First-principles data

| Formula | Space group | Case | Functional | Remark | Result |
|---|---|---|---|---|---|
| amorphous Ga-Zn-O with Ga:Zn = 5:1 | - | O atom (neighbours Ga at 1.87 Å (which has 4 O), Ga at 1.87 Å (4 O), Ga at 1.92 Å (4 O)), defect-free, melt-quenched sample 8, broadened by 1 eV, energy scale aligned to the experimental peak of ZnO | r2SCAN with half a core hole | not checked against measurements; a learned potential made the glass | σ_peak of the O K-edge absorption (single peak) 1.79 Mb |
| TaSi2 | #180 | C at an interstitial site (C_i), most favorable position, C surrounded by 2 Si and 1 Ta atoms | r2SCAN | - | minimum C-Si distance 1.76 angstrom; minimum C-Ta distance 2.00 angstrom; distance between the C atom and the closest Si site of the perfect lattice 1.47 angstrom |
| amorphous In-Ga oxide (In:Ga = 1:1) | - | In atom (with a share of the trapped electrons; neighbours O at 2.07, 2.18, 2.28 and 2.38 Å; nearest metal Ga at 2.72 Å; 1.48 Å from the defect) at an O vacancy holding one H (charge -1; as H on metal; the missing O was bonded to 1 In and 3 Ga; nearest metals In at 1.5 Å, Ga at 1.7 Å, Ga at 2.1 Å, Ga at 2.7 Å and Ga at 3.0 Å) | r2SCAN | such values missed their lab check, which had only other elements; a learned potential made the glass; metals trap two of the electrons, and in HSE06 such forms are almost never as stable as charge +1; includes a lasting rearrangement of the glass | C_Q(¹¹⁵In) -399 MHz; EFG tensor asymmetry 0.71 |
| amorphous Ga-Zn oxide (Ga:Zn = 1:5) | - | Zn atom (bonded to 4 O; 3.69 Å from the defect) at an O vacancy holding two H (charge 0; as two H on metals; the missing O was bonded to 2 Ga and 1 Zn; nearest metals Ga at 1.8 Å, Zn at 2.0 Å, Ga at 2.8 Å, Zn at 3.2 Å and Zn at 3.3 Å) | HSE06 on r2SCAN geometries | such values missed their lab check; a learned potential made the glass; includes a lasting rearrangement of the glass | nuclear quadrupole coupling constant C_Q of ⁶⁷Zn 26.3 MHz |
| wurtzite GaN | P63mc | Al on Ga's site next to interstitial Be, charge +2, Cs symmetry, atom: the defect's Be, with 3 N, 1 Al and 5 Ga as neighbours | r2SCAN | further local modes may be missing | Einstein wavenumber ν̃_E in the stiffest direction with the remaining atoms held fixed 754 cm^-1; middle principal Einstein frequency of the atom with the rest of the lattice held fixed 721 cm^-1; lowest principal Einstein frequency of the atom with the rest of the lattice held fixed 502 cm^-1 |
| solid C4N4S4Si (SMILES S=C=N[Si](N=C=S)(N=C=S)N=C=S) | - | I41/a phase, molecular solid, 8 formula units in each primitive cell | rev-vdW-DF2 | this method missed its lab check on differences between like compounds; this functional's sublimation energies depend on the pseudopotentials | sublimation energy at 0 K without ZPE 111.5 kJ/mol; solid-to-gas enthalpy change at 298 K 107.3 kJ/mol; energy required to separate the crystal into isolated molecules frozen at their crystal geometry 111.9 kJ/mol; ΔE_intra (crystal conformation → relaxed gas-phase conformation) -0.4 kJ/mol |
| single Ar atom on a freestanding 1H-WSe2 monolayer with one Se vacancy in the top surface | - | permeation TS | r2SCAN+rVV10 | bonds of the sheet break open; new bonds form within the sheet | max. harmonic vib. freq. of the guest (frozen host) 344 cm^-1; 2nd largest harmonic wavenumber from the guest-only partial Hessian (sheet frozen) 208 cm^-1 |
| Ru(10-10) at a terrace loading of 6.5 Cl/nm² | - | etch step *RuO2 + *Cl → RuO2Cl(g) (the Ru is an adatom, and takes Cl from the terrace), cell area 0.92 nm² | RPBE//r2SCAN+rVV10 | not checked against measurements; its electronic state is in doubt; r2SCAN+rVV10's magnetism here may be an artefact; the open-shell product is less sure | overall reaction energy to the desorbed products 2.81 eV; ΔE_des of the gaseous product 3.00 eV |